{"formula": "AgBS2", "sg": "#122", "case": "under biaxial strain of -2% in the (001) plane", "xc": "PBEsol", "volume [Å^3/atom]": 15}